DFT results

At the hybrid DFT (HSE06) level, Y4C2SBrCl (P63mc) shows a theoretical direct gap E_g^dir of 1.32 eV.